Computed values

We ran scalar-relativistic PBE0 on an isolated pair of neutral Cr and Sr atoms (lowest electronic state found, head-on collision, by centre-of-mass energy) (remark: not checked against measurements) and found that its distance of closest approach at 1 eV is 2.354 Å, its distance of closest approach at 3 eV is 1.988 Å, its distance of closest approach at 10 eV is 1.595 Å, its distance of closest approach at 30 eV is 1.318 Å, its distance of closest approach at 100 eV is 1.040 Å and its distance of closest approach at 300 eV is 0.807 Å.
When a C atom (in C8H10O2Ru; bonded to 3 H and C; one of 2 alike) of the adsorbed product of the step Ru(dmbd)(CO)3 → Ru(dmbd)(CO)2* + CO* (dmbd = 2,3-dimethylbutadiene) on clean Ta(110) (areal coverage of 0.81 per square nanometer) is calculated with PBEsol ΔSCF on r²SCAN+rVV10 geometries (remark: its lab check passed, but had no case like this; the product may have lower forms; a charge-transfer final state, so the main line may lie higher), the C 1s binding energy (referenced to the Fermi level, calibrated to one measured line) is 285.05 eV.
We ran RPBE//rev-vdW-DF2 on OC(O)C(O)CC(O)O* dissociation into CC(O)C(O)O* and CO$_{2}$* on Cu(111) (remark: not checked against measurements) and found that its reaction energy at infinite separation of the adsorbed species is -0.57 eV.
When an In atom (bonded to 3 Cl) of gaseous indium trichloride (InCl3) (isolated molecule) is calculated with r²SCAN on r²SCAN+rVV10 geometries, the Bader effective charge of indium in the ground state is 1.59 e and the Q$_{Bader}$ of In (final state, incl. core-hole charge) is 1.96 e.
When tetragonal NbIr [P4/mmm, no. 123] (crystal structure from r2SCAN) is calculated with r2SCAN meta-GGA (remark: the lattice has imaginary phonons at 295 K in one or more functionals), the average carrier speed at the Fermi level is 7.50 ×10⁵ m/s.
When a shorted capacitor of tetragonal (P4mm) PbZr0.5Ti0.5O3 (001) between O-ended RuO2(101) electrodes (11 cation planes thick, ending in PbO, ordered alloy, rutile RuO2 strained to fit the film, single domain) is calculated with spin-polarized r²SCAN+rVV10 on geometries relaxed without spin (remark: the same calculation in HSE06 missed its lab check; the electrode is strained by up to 5.5%; an interface reacted), the conduction-band offset from the electrode Fermi level (P away from the interface) is 1.91 eV, the n-type Schottky barrier with polarisation pointing towards the interface is 1.05 eV, the p-type SBH (polarization away from the interface) is 0.91 eV and the hole barrier Φ$_{h}$ at the interface with positive bound polarization charge is 1.77 eV.
We ran binary-encounter-Bethe (BEB) theory on Hartree-Fock orbitals with an ωB97M-V threshold on gaseous Zr(vinyl)4 (name: tetravinylzirconium) (remark: not checked against measurements; Hartree-Fock's electronic state may differ from DFT's) and found that its peak electron-impact total ionization cross section (TICS) is 24.5 Å² and its peak position of the electron-impact ionization cross section is 70 eV.
When Ta_Cu in a-Cu$_{50}$Ta$_{50}$ (avg. over sites) is calculated with PBEsol on r²SCAN geometries (remark: the same calculation in r2SCAN missed its lab check; a learned potential made the glass; only 1 site gave a value; sites were chosen for an easy hop of the host's atom), the activation energy of the vacancy hop relative to that of Cu itself (difference in barriers minus vacancy binding) is -0.29 eV.
When gaseous RuCp(SiH3)(CO) (name: carbonyl(cyclopentadienyl)(silyl)ruthenium) is calculated with binary-encounter-Bethe (BEB) theory on Hartree-Fock orbitals with an ωB97M-V threshold (remark: not checked against measurements; Hartree-Fock's electronic state may differ from DFT's), the electron-impact total ionization cross section (TICS) at 50 eV is 21.2 Å², the electron-impact total ionization cross section (TICS) at 70 eV is 22.5 Å², the electron-impact total ionization cross section (TICS) at 100 eV is 22.0 Å², the electron-impact total ionization cross section (TICS) at 200 eV is 17.6 Å², the electron-impact total ionization cross section (TICS) at 500 eV is 10.4 Å² and the electron-impact total ionization cross section (TICS) at 1000 eV is 6.33 Å².
We ran r2SCAN meta-GGA on N_O in amorphous Ga-Zn oxide (Ga:Zn = 1:5) (charge 0, with N bonded to Zn at 1.92 Å, Zn at 1.93 Å, Zn at 1.94 Å, Zn at 2.01 Å) (remark: a learned potential made the glass) and found that its Bader charge of that N is -1.24 e.
When the adsorbed-state dissociation Co(CH$_{3}$NC(CH$_{3}$)NCH$_{2}$)* → Co* + CH$_{3}$NC(CH$_{3}$)NCH$_{2}$* on CoAl(110) terminated by both Al and Co is calculated with harmonic transition-state theory on RPBE//rev-vdW-DF2 (remark: the program warned about an electronic state), the 200 °C forward rate constant, log10(k/s⁻¹) is 2.6, the 300 °C forward rate constant, log10(k/s⁻¹) is 4.4 and the 400 °C forward rate constant, log10(k/s⁻¹) is 5.7.
We ran r²SCAN+rVV10 on polar orthorhombic (Pca21) Hf0.5Zr0.5O2 with Te on 3.12% of the cation sites (stress-free, one quasi-random Zr16Hf15TeO64 cell) (remark: not checked against measurements) and found that its VRH bulk modulus is 216 GPa and its arithmetic mean of the Voigt and Reuss shear moduli is 113 GPa.